| compound | space group | case | method | remark | result |
|---|---|---|---|---|---|
| bare InP(110) | - | Cl atom (bonded to In of the surface) of the adsorbed product of the step MoO2Cl2 → MoO2Cl* + Cl*, coverage 0.68 per nm² | r2SCAN ΔSCF on r2SCAN+rVV10 geometries | its lab check passed, but had no case like this; the product may have lower forms | EB(Cl 2p3/2) (adsorbate-free surface E_vac = 0, calibrated to one experimental line) 202.63 eV |
| SrCu₂Sn₂ | No. 12 | structure optimized with r2SCAN, axes chosen so that a > c > b | r2SCAN + SOC | - | ρλ product (constant mean free path, from the direction-averaged conductivity) 16.0 ×10⁻¹⁶ Ω m² |
| Ge-Si bond breaking by F⁻(aq) in SiGe modeled as a GeH(OH)₂-SiH₃ cluster | - | 3 extra explicit H2O, [etchant] = 1 M, associative pathway | ωB97M-V/SMD//B3LYP-D4 | this method missed its lab check | Gibbs free energy change from the separated reactants to the product complex at 25 °C -2.7 kJ/mol |
| GaF₃(011̄2) at its fivefold site | - | reaction Ga(hfac)* + 2 F* → Ga vacancy + GaF2(hfac)(g) at a top Ga atom (originally bonded to 5 F), 2.01 nm² supercell | rev-vdW-DF2//r2SCAN+rVV10 | not checked against measurements | E_des of the etch product 3.65 eV |
| amorphous HfF4 | - | ligand transfer F* + BCl3 → Cl* + BFCl2, which hands Cl to a top Hf atom (originally bonded to 6 F), 1.39 nm² cell | transition-state theory on r2SCAN+rVV10 | this method missed its lab check on barriers; a ligand has nearly transferred in the adsorbed state; a lower path may exist; much of the barrier may be the way back from a partly reacted state; one site of one small amorphous model | log10 of the rate constant (s⁻¹) from the adsorbed state at 150 °C 12.0 |
| gaseous Si(NEtMe)(OMe)3 | - | name: (ethylmethylamino)trimethoxysilane | PBE0-D3(BJ)//ωB97X-D3(BJ) | not checked against measurements | vertical ionization potential 8.12 eV; adiabatic IE 7.44 eV |
| a-C:H network whose H atomic fraction is 36% (represented by C₉₆H₅₄) | - | one Xe atom, at the minimum-energy site of one simulation cell, centre 2.33 Å from the closest atom of the guest-free glass, closest contact Xe···H = 2.45 Å | r2SCAN+rVV10 | not checked against measurements; the glass is a bond-switching model | incorporation energy E_inc (free-gas reference, negative means bound) 1.17 eV; vibrational zero-point contribution to the solution energy E_sol 0.02 eV |
| bond scission of adsorbed CH₂CHCHC that gives CHCHCHC* and H* on ruthenium (101̄1) | - | - | harmonic transition-state theory on r2SCAN+rVV10//rev-vdW-DF2 | the same calculation in rev-vdW-DF2 missed its lab check on barriers | 200 °C forward rate constant, log10(k/s⁻¹) 9.8; 300 °C forward rate constant, log10(k/s⁻¹) 10.4; 400 °C forward rate constant, log10(k/s⁻¹) 10.9; 300 °C reverse rate constant per site at unit coverages, log10(k/s⁻¹) 4.9 |
| reaction [In(H₂O)₆]³⁺ + C₃H₆NO₂⁻ ⇌ [In(C₃H₇NO₂)(OH)(H₂O)₄]²⁺ + H₂O in aqueous solution | - | ligand, in any protonation state: β-alaninate | r2SCAN-D4/SMD//B3LYP-D4 with 12 explicit outer waters | the same calculation in ωB97M-V/SMD missed its lab check; the method's mean absolute error on like measurements is 1.9 log units | common logarithm of the equilibrium binding constant at 25 °C 10.1 |
| the gas-phase abstraction MoOCl4 + SiCl3 → MoOCl3 + SiCl4 | - | - | collision theory for hard spheres 5 Å across | not checked against measurements; no saddle was found, and the real rate may be far lower | log10 of an upper limit on the rate constant (cm³ molecule⁻¹ s⁻¹) at 100 °C in the high-pressure limit -9.6; log10 of an upper limit on the rate constant (cm³ molecule⁻¹ s⁻¹) at 200 °C in the high-pressure limit -9.6; log10 of an upper limit on the rate constant (cm³ molecule⁻¹ s⁻¹) at 300 °C in the high-pressure limit -9.5; log10 of an upper limit on the rate constant (cm³ molecule⁻¹ s⁻¹) at 400 °C in the high-pressure limit -9.5 |
| bixbyite In₂O₃ | No. 206 | O–O complex (Oᵢ–Oᵢ), in the q = 0 charge state | r2SCAN | such values missed their lab check | O 1s BE(defective) − BE(pristine), initial state only, single atom, higher-valued of 2 kinds of site at 4.0 Å from the defect centre 0.21 eV; O 1s binding energy shift relative to defect-free bulk in the initial-state approximation (single atom 4.1 Å from the defect centre) -0.05 eV |
| aqueous [Pt(C₂O₄)(H₂O)₂] complex | - | square planar, singlet, ligand bound by 2 carboxyl O; ligand, in any protonation state: oxalate | B3LYP-D4/C-PCM with no outer waters | - | Pt-O(carboxy) bond length 2.002 Å; Pt–O(water) bond distance 2.075 Å |
| YIrSi3 | I4mm | r2SCAN structure | LAK + Boltzmann transport with a constant mean free path | the same calculation in r2SCAN missed its lab check | weak-field ordinary Hall coefficient at 295 K with the magnetic field along the a axis 0.987 ×10⁻¹⁰ m³/C; initial slope dρ_H/dB of the ordinary Hall resistivity at 295 K for B ∥ c (negative if electron-like) 1.41 ×10⁻¹⁰ m³/C; ordinary RH at 295 K (low-field limit, directional average, negative if electron-like) 1.13 ×10⁻¹⁰ m³/C |
| gaseous RuCl2(OH) | - | name: dichloro(hydroxo)ruthenium | ωB97M-V without VV10//ωB97X-D3(BJ) | not checked against measurements; a ground state's spin is unsure | electronic contribution to the mean static polarizability 11.2 Å³ |
| HF decomposition (HF* → F* + H*) over C-modified Mo(110) with 11.6 C adatoms per nm² | - | supercell area of 1.12 nm² | RPBE//rev-vdW-DF2 | the surface itself rearranges; the layer rearranges into a lower form than its reference; an adsorbed state may be short-lived; the layer has a lower arrangement that the search missed; counts from the reactant's rearranged layer; the search may have missed a lower arrangement of the layer; may include a further rebuilding of the surface | transition-state energy relative to the adsorbed reactant 0.56 eV |
| cubic TiC | - | substitutional O on the C site (O_C) | PBEsol | not checked against measurements | relaxation volume ΔV_rel -0.6 Å³; strain derivative of the formation energy under tensile biaxial strain in the (001) plane 16 meV/%; dE_f/dε (uniaxial stress ∥ [100], tensile ε > 0) 7 meV/% |